PBE+D3(BJ) gives a neutral Ti vacancy in TiZrS2Se2 (P-3m1) (24-atom cell) an average DOS within approximately ±0.4 eV of the Fermi level of 0.452 states/eV per atom.